Calculated properties

## KNbO₃ crystallized in a perovskite lattice, (111) epilayer, biaxial strain +2%, SG Cm
r²SCAN+rVV10 results
remark: not checked against measurements
energy cost of straining the stress-free cell: 42.5 meV per formula unit
average in-plane normal stress (positive in tension): 5.1 GPa

## InGaZnO₄ with an amorphous structure, In atom (neighbours O at 2.07, 2.10, 2.17, 2.17 and 2.18 Å; nearest metal Ga at 3.02 Å; 4.96 Å from the defect) at an O vacancy holding one H (charge 0; as H on metal; the missing O was bonded to 3 In and 1 Zn; nearest metals Zn at 1.8 Å, In at 2.2 Å, In at 2.4 Å, In at 2.4 Å and Ga at 3.7 Å)
DFT-r2SCAN results
remark: a learned potential made the glass; it may ionize in a larger cell; this form is never the stable one in HSE06
s-like net spin within the atom's PAW radius: 0.003 electrons
l = 1 projected spin population in the atom's PAW augmentation sphere: 0.003 electrons
n_d↑ − n_d↓ in the atom's PAW sphere: 0.001 electrons

## gaseous ZrH3Cl, name: chlorotrihydridozirconium
binary-encounter-Bethe (BEB) theory on G0W0 levels//ωB97X-D3(BJ) results
remark: not checked against measurements
100 eV total electron ionisation (EI) cross-section: 9.12 Å²
200 eV total electron ionisation (EI) cross-section: 6.97 Å²
500 eV total electron ionisation (EI) cross-section: 3.98 Å²
1000 eV total electron ionisation (EI) cross-section: 2.38 Å²

## W(110), with half a layer of O in threefold hollows (2×1), recoil ejection of WO from the surface, kick along the outward normal to the group WO as a whole with ligands that it shared with its neighbours, which has 10 W-W and 2 O-W bonds to the surface and whose W lies 1.20 Å below the highest atom, 1.13 nm² cell at 0 K
r²SCAN molecular dynamics results
remark: not checked against measurements
residual outward E_k of escaped W (est., E_recoil = 10.74 eV): 0.23 eV
residual outward E_k of escaped W (est., E_recoil = 11.81 eV): 1.12 eV
residual outward E_k of escaped W (est., E_recoil = 17.12 eV): 5.60 eV

## GaAs (F-43m), interstitial Li at the Ga core of the 90° Shockley partial, Burgers vector 1/6⟨112⟩, line along ⟨110⟩, glide plane (111), core structure: glide set, with the double-period reconstruction, one defect per 16.0 Å of line
HSE06 on r²SCAN geometries results
remark: the same calculation in r2SCAN missed its lab check in Si; includes the potential of a charged line, which depends on the cell
dislocation binding energy for a Fermi level 0.45 eV above the valence band maximum, positive if attractive: 0.59 eV
dislocation binding energy for a Fermi level 1.19 eV above the valence band maximum, positive if attractive: 0.59 eV

## O vacancy with added H near the amorphous ZrO₂/amorphous Al₂O₃ interface, at a depth of 5.4 Å in amorphous ZrO₂ from interface 1
TASK results
remark: one site in one model; the glass itself may hold the carrier; includes a wider rearrangement of the stack; its depth differs with its charge; the same calculation in HSE06 missed its lab check
Fermi level above the amorphous ZrO₂ VBM at which charge states +1 and -1 have equal formation energy: 3.96 eV

## capacitor stack at 0 V (film: wurtzite Al₀.₇₅Y₀.₂₅N (0001), both electrodes: Co (0001)), 8-cation-layer film, minority cations ordered in zigzag chains, hcp-Co electrodes strained to the film lattice, monodomain model with sharp interfaces
LDA on r²SCAN+rVV10 geometries results
remark: the same calculation in r2SCAN+rVV10 missed its lab check; includes any change in the interface's bonding
electron barrier change ΔΦ_n upon polarization switching (away from the electrode minus toward it): -0.24 eV

## *CH₃NC(CH₃)O + *O → *CH₃C(O)NCH₂ + *OH on Co(0001)
optB88-vdW//rev-vdW-DF2 results
remark: the same calculation in rev-vdW-DF2 missed its lab check
reaction barrier referenced to the separately adsorbed reactants: 1.36 eV

## amorphous indium gallium zinc oxide with an atomic ratio of In:Ga:Zn = 2:2:1, O atom (of a hydroxyl; neighbours Ga at 1.83 Å (which has 4 O), In at 2.18 Å (5 O); H at 0.986 Å; 0.99 Å from the defect) at interstitial H (charge +1; as a hydroxyl; nearest metals Ga at 2.3 Å, Ga at 2.5 Å, Zn at 2.6 Å, In at 2.7 Å and Zn at 3.2 Å), smeared by 1 eV, energy axis anchored to the peak position measured for ZnO
r²SCAN with a full core hole results
remark: not checked against measurements; a learned potential made the glass
O K-edge σ_abs at peak 1 of 2: 0.59 Mb
X-ray absorption cross-section σ at the 2nd of 2 O K-edge peaks: 1.71 Mb

## the reaction ScCp2Cl* → Sc(cyclo[CCHCHCHCH])CpCl* + H* on Al/Sc-terminated Al3Sc(111) precovered with 3.4 CH3CH(CH2)CH3 per nm², 2.03 nm² cell
harmonic transition-state theory on RPBE//rev-vdW-DF2 results
remark: may be too fast, as any rise to the separated fragments isn't counted; the reactant is unbound in this method, so this means little
log10(k_f/s⁻¹) at 200 °C: -14.0
log10(k_f/s⁻¹) at 300 °C: -9.5
log10(k_f/s⁻¹) at 400 °C: -6.3

## amorphous In-Ga-Zn oxide (In:Ga:Zn = 1:3:6), Zn atom (bonded to 4 O; 1.82 Å from the defect) at an O vacancy (charge +2; the missing O was bonded to 1 Ga and 2 Zn; nearest metals Zn at 1.8 Å, Ga at 2.4 Å, Zn at 2.5 Å, Zn at 2.7 Å and Ga at 2.8 Å)
LAK on r²SCAN geometries results
remark: such values missed their lab check; a learned potential made the glass; includes a lasting rearrangement of the glass
QCC C_Q for Zn-67: -9.1 MHz

## Cl-terminated Si₀.₅Ge₀.₅(100)-(2×1) (one Cl per dimer atom), O atom (in OH; bonded to H, and to Si of the surface) of reacted H2O2 (split into 2 × OH (on Si)), coverage 0.82 × 10¹⁴ cm⁻²
r²SCAN+rVV10 results
remark: one random arrangement of the alloy; other products may be lower
d_O-H: 0.96 angstrom
interatomic distance of the O-Si bond (adsorbate to substrate): 1.66 angstrom
height above the topmost non-hydrogen atom of the adsorbate-free surface: -0.1 angstrom

## gas-phase ligand exchange Hf(N(CH3)2)3Cp + SiH2Cl2 → Hf(N(CH3)2)2CpCl + SiH2ClN(CH3)2
ωB97X-D3(BJ) results
reacting Hf-N bond length in reactant 1: 2.05 angstrom
Mayer bond order (MBO) of the reactive Hf–N bond in the first reactant: 1.04
Hirshfeld charge of Hf in the first reactant: 0.63 e
internuclear distance of the reacting Si–Cl bond in the second reactant: 2.04 angstrom
Mayer's bond order for the reacting silicon-chlorine bond in the second-listed reactant: 1.18
Hirshfeld partial charge on the Si atom of the second reactant: 0.35 e

## Ga₂O₃ with an amorphous structure, O atom (bonded to 3 Ga; 2.10 Å from the defect) at interstitial H (charge -1; as a hydroxyl; nearest metals Ga at 2.4 Å, Ga at 2.5 Å, Ga at 2.8 Å, Ga at 3.0 Å and Ga at 3.0 Å)
LAK on r²SCAN geometries results
remark: such values missed their lab check; a learned potential made the glass; metals trap two of the electrons; includes a lasting rearrangement of the glass
nuclear quadrupole coupling constant C_Q of ¹⁷O: 4.98 MHz

## AlN (wurtzite), In content 16.7% and La content 16.7% of cation sites, zero stress, one Al₃₂In₈La₈N₄₈ special quasirandom structure (SQS), single-domain
r²SCAN+rVV10 results
frozen-ion piezoelectric constant e33: -0.66 C/m2
e33, ionic part: 1.88 C/m2
C33 (clamped-ion): 375 GPa

## Ta(HF)(NH)(ads) → Ta(NH)(ads) + HF(ads) on ε-TaN(10-11) (N termination)
RPBE//rev-vdW-DF2 results
remark: freeing the products takes more than this barrier; a reactant or product has no intact minimum; further bonds break past the saddle; the top lies below the separated reactants or products
intrinsic activation energy of the surface step, from the adsorbed reactant: -0.03 eV

## O vacancy near the interface of monoclinic-phase ZrO₂(001) on an amorphous SiO₂ layer, 0.5 Å inside m-ZrO₂ from interface #2, site bound to 1 Si plus 2 Zr
DFT-HSE06 results
remark: one site in one model; a nearby site is lower; a lower state of another sort isn't counted; this method missed its lab check
CTL (+2/0) relative to the m-ZrO₂ VBM: 4.07 eV
(+2/0) CTL below the CBM of m-ZrO₂: 1.13 eV
Fermi level above the amorphous SiO₂ VBM at which charge states +2 and 0 have equal formation energy: 4.70 eV
(+2/0) charge transition level below the CBM of amorphous SiO₂: 2.78 eV

## bare Ru(0001), C atom (bonded to H and 2 C, and to 2 Ru of the surface) of intact adsorbed ZrCp(NMe2)3, coverage 0.99 per nm²
r²SCAN ΔSCF on r²SCAN+rVV10 geometries results
remark: its lab check passed, but had no case like this; partly dissociated, with a bond stretched by over 18%
E_B(C 1s) (E_F = 0, calibrated to one experimental line): 284.36 eV

## perovskite SrTiO₃ with 2 Sr replaced by Nd and 2 Ti by Al in a supercell of 8 formula units, single SQS, relaxed to zero stress
DFT-PBEsol results
remark: not checked against measurements
ΔE vs. 0.75 SrTiO₃ (perovskite) + 0.25 NdAlO₃ (perovskite): 54.3 meV per formula unit

## bare (111) slab of bixbyite-phase Y₂O₃, O atom (bonded to H and C, and to Y of the surface) of intact adsorbed HCOOH, coverage 0.52 × 10¹⁴ cm⁻²
r²SCAN ΔSCF on r²SCAN+rVV10 geometries results
remark: its lab check passed, but had no case like this; at best metastable, as a reacted form is lower
O 1s core ionization energy (relative to the vacuum level of the surface with no adsorbate, calibrated using one experimental peak): 537.42 eV
binding energy offset of the oxygen 1s photoemission peak from the substrate's own peak: 3.61 eV
O 1s CLS in the initial-state approximation, relative to the substrate peak: 2.05 eV
final-state component of the O 1s CLS (referenced to the substrate line): 1.56 eV

## TiSi₂ (Cmcm), Li diffusion by exchange with a vacancy, substituting for Si, with an Si vacancy partner, cell setting a < c < b, rich conditions bounded by the elemental phases or by spontaneous vacancy formation, other compounds neglected
PBEsol on r²SCAN geometries results
remark: the same calculation in r2SCAN missed its lab check; diffusion in real samples may be far faster
E_a for diffusion, equilibrium c_v, Ti-rich: 0.95 eV
E_a for diffusion, equilibrium c_v, Si-rich: 1.96 eV

## breaking of the Ge-O bond in a cluster model of GeO₂, Ge(OH)₃-OGe(OH)₃, on reaction with HF₂⁻ in the aqueous phase, 2 additional explicit water molecules, 1 M etchant, associative mechanism
B3LYP-D4/C-PCM results
remark: this method missed its lab check
ΔG(lower → upper point) at T = 25 °C using the barrier-determining pair from ωB97M-V: 26.4 kJ/mol

## N_O near the a-SiO₂/a-InGaZnO₄ interface, distance to interface 1 = 2.5 Å, in a-InGaZnO₄, nearest neighbors 1 × Ga, 1 × In, 1 × Zn
DFT-HSE06 results
remark: one site in one model
integrated spin density in charge state +3: 2 Bohr magnetons
d(N–O), shortest bond of the N atom, q = +3: 1.231 angstrom
IAO partial charge on N (charge state +3): -0.24 e
Hirshfeld spin population of the most spin-polarized atom, N, charge state +3: 1.01 Bohr magnetons

## amorphous indium gallium zinc oxide with an atomic ratio of In:Ga:Zn = 3:1:1, O atom (bonded to 2 In, 1 Ga and 1 Zn; 2.87 Å from the defect) at an O vacancy (charge 0; the missing O was bonded to 1 In and 2 Ga; nearest metals In at 1.5 Å, Ga at 1.6 Å, Ga at 2.4 Å, Zn at 2.7 Å and In at 3.4 Å)
LAK on r²SCAN geometries results
remark: such values missed their lab check; a learned potential made the glass
nuclear quadrupole coupling constant C_Q of ¹⁷O: 3.19 MHz

## initially bare Cu(110), then modified (added N: 5.6 per nm²), recoil ejection of N from the surface, kick along the outward normal to the N atom, which has 4 N-Cu bonds to the surface and is outermost, 0.72 nm² cell at 0 K, one trajectory after a recoil of 5.747 eV
r²SCAN molecular dynamics results
kinetic energy of N along the surface normal at t = 104.04 fs: 0.17 eV

## InP, Ga dopant on a P site (GaP), charge -1, spin 1/2, about C1 symmetry, nucleus: In with 1 Ga at 2.53 Å and 3 P at 2.57 to 2.61 Å, 2.53 Å from the atom with the most spin
r²SCAN on HSE06 geometries results
N↑ − N↓ in the atom's Voronoi cell: 0.025 electrons

## thermal ALD of CoSi2 on Co/Si-terminated CoSi2(110) from CoCp(CO)2, then SiCl4, then H2, doses: 10 Pa for 2 s then 100 Pa for 10 s then 100 Pa for 10 s, with 5 s purges
a mean-field microkinetic model on RPBE//rev-vdW-DF2 (worse than guessing on published processes) results
remark: this model missed its lab check; the precursor already loosens a ligand as it lands; the model has no sink for the precursor's carbon, so any that stays limits growth; no growth of CoSi2, with solid C favoured; that may be false, as this functional puts deposition too far uphill
net number of Co atoms deposited per unit area per cycle at 200 °C: 0.056 atoms/nm²
net number of Si atoms deposited per unit area per cycle at 200 °C: 0.00 atoms/nm²

## O vacancy occupied by one H in amorphous indium–gallium–tin–zinc oxide with In:Ga:Sn:Zn = 2:1:1:2, q = -1, H–In = 1.75 Å, H–Zn = 2.10 Å, nearest O at 2.71 Å from H
DFT-r2SCAN results
remark: a learned potential made the glass; this method's wavenumbers just missed their lab check
highest H vibrational frequency in the harmonic approximation: 1682 cm^-1
net charge on H by Bader partitioning: -0.41 e

## one F atom replacing one O atom in amorphous In-Ga-Zn oxide (In:Ga:Zn atomic ratio 5:1:6), threefold O site in the pristine host, with Ga at 1.84 Å and In at 2.06 and 2.16 Å
DD-PBE0 results
remark: a learned potential made the glass; not checked against measurements; one site in one model; one of its charges may have a lower form; includes a lasting rearrangement of the glass
(1+/1-) defect level below the bottom of the conduction band: -0.62 eV

## Ir in place of one Ti atom 4.5 Å below the Ti(0001) surface
BEEF-vdW on rescaled rev-vdW-DF2 geometries results
remark: the same calculation in rev-vdW-DF2 missed its lab check on pure metals; magnetic, but relaxed without spin
Ir_Ti defect formation energy with chemical potentials from solid Ir and solid Ti: -1.36 eV

## amorphous ternary oxide containing gallium and zinc in a mole ratio of 1 to 1, O atom (bonded to 1 Ga and 2 Zn; 2.60 Å from the defect) at an O vacancy with one H 2.8 Å away (charge -1; as H on metal; the missing O was bonded to 2 Ga and 1 Zn; the metals nearest to the vacant site are Ga at 1.5 Å, Zn at 1.9 Å, Ga at 2.1 Å, Zn at 3.3 Å and Ga at 3.4 Å)
DFT-r2SCAN results
remark: not checked against measurements; a learned potential made the glass; metals trap two of the electrons; without the cell's charged background, about 0.2 eV higher per unit of positive charge; with the core hole its sign may differ
O 1s binding energy shift without final-state effects, relative to the O average in the defect-free film: -0.34 eV
O 1s binding energy shift in the initial-state approximation, relative to the same atom without the defect: -0.33 eV

## H2O adsorbed on Ir(111) precovered with 2.9 CH2CHCH2 per nm², 1.03 nm² cell
RPBE//rev-vdW-DF2 results
remark: the same calculation in rev-vdW-DF2 missed its lab check on clean surfaces; it binds differently on the clean surface
shift in adsorption energy vs. the clean surface (positive if weaker): 0.15 eV